Simulation summary

| Crystal | Symmetry | Functional | Remark | Theoretical excitonic binding energy entering the optical bandgap [eV] |
|---|---|---|---|---|
| NaAlSeS | Pna2<sub>1</sub> | the Wannier-Mott model (on r²SCAN's masses and permittivity) | by the Wannier-Mott model | 0.21 |
| β-GaS | P63/mmc | the Wannier-Mott model (on r²SCAN's masses and permittivity) | by the Wannier-Mott model | 0.07 |
| Sc3Ga5O12 | P21 | the Wannier-Mott model (on r²SCAN's masses and permittivity) | by the Wannier-Mott model | 0.30 |
| TlBa<sub>2</sub>NbO<sub>6</sub> | I4/m | the Wannier-Mott model (on r²SCAN's masses and permittivity) | by the Wannier-Mott model | 0.15 |
| NaSiC<sub>2</sub> | P-3m1 | the Wannier-Mott model (on r²SCAN's masses and permittivity) | by the Wannier-Mott model | 0.07 |
| GaSi<sub>2</sub>P | R3m | the Wannier-Mott model (on r²SCAN's masses and permittivity) | by the Wannier-Mott model | 0.01 |
| Tl<sub>3</sub>(BH<sub>4</sub>)Br<sub>2</sub> | P3m1 | the Wannier-Mott model (on r²SCAN's masses and permittivity) | by the Wannier-Mott model | 0.17 |
| baddeleyite-type niobium oxynitride | P2<sub>1</sub>/c | the Wannier-Mott model (on r²SCAN's masses and permittivity) | by the Wannier-Mott model | 0.08 |